DFT results

Formula & Space group & Theory & Largest normal-mode wavenumber at the simulation cell's Brillouin-zone center [cm⁻¹] & Energy of mixing ΔE_mix (reference states: Li2Al2Se3Te and Ag2Al2Se3Te, both in space group C2) [meV/atom] \\
\hline
LiAgAl2Se3Te & P1, No. 1 & DFT (r2SCAN) & 363.9 & -1.952 \\